First-principles data

Formula & Symmetry & Functional & Elastic tensor component C$_{33}$ [GPa] & Elastic tensor component C$_{44}$ [GPa] & VRH Poisson's ratio & Polycrystalline longitudinal elastic wave velocity v$_{l}$ [km/s] & Shear sound speed (polycrystalline) [km/s] & Θ$_{D}$ (elastic) [K] \\
\hline
LiCuSc2S4 & I-42m & HSE12 & 57.14 & 19.36 & 0.371 & 5.156 & 2.334 & 279.9 \\
NiCo2Sn2 & P3m1 & HSE06 & 311.5 & 62.81 & 0.295 & 5.247 & 2.828 & 381.4 \\